## ion-pair production in the gas phase (e + SiH2(NCO) → SiH(NCO)⁺ + H⁻ + e)
ωB97M-V//ωB97X-D3(BJ) results
remark: not checked against measurements
thermochemical reaction threshold ΔE(0 K): 10.43 eV

## gas-phase dissociative electron attachment e⁻ + BH(NMe3) → BH⁻ + NMe3
B2GP-PLYP-D3(BJ)//ωB97X-D3(BJ) results
remark: not checked against measurements; a ground state's spin is unsure
thermochemical reaction threshold ΔE(0 K): 0.93 eV

## the gas-phase dissociative ionization e⁻ + CH2FCHF2 → CH2FCF2 + H⁺ + 2 e⁻, parent molecule: 1,1,2-trifluoroethane
CCSD(T)//ωB97X-D3(BJ) results
thermochemical reaction threshold ΔE(0 K): 17.93 eV

## gas-phase dissociative electron attachment e⁻ + SnH(OMe)3 → Sn(OMe)3⁻ + H
r2SCAN-D4//ωB97X-D3(BJ) results
remark: not checked against measurements
thermochemical reaction threshold ΔE(0 K): -0.17 eV

## gas-phase dissociative electron attachment e⁻ + RuMeF3 → RuMeF2⁻ + F
CCSD(T)//ωB97X-D3(BJ) results
remark: not checked against measurements; a ground state's spin is unsure
thermochemical reaction threshold ΔE(0 K): 1.30 eV

## gas-phase ion-pair formation e⁻ + InMe2(OH) → InMe(OH)⁺ + CH3⁻ + e⁻
CCSD(T)//ωB97X-D3(BJ) results
remark: not checked against measurements
thermochemical reaction threshold ΔE(0 K): 9.28 eV

## reaction NiBr2(g) + e⁻ → NiBr(g) + Br⁻(g)
B2GP-PLYP-D3(BJ)//ωB97X-D3(BJ) results
remark: not checked against measurements
thermochemical reaction threshold ΔE(0 K): -0.60 eV

## NH2⁻ formation from gaseous SnCl2(NH2) by electron-induced ion-pair dissociation, leaving SnCl2⁺
ωB97M-V//ωB97X-D3(BJ) results
remark: not checked against measurements
thermochemical reaction threshold ΔE(0 K): 10.53 eV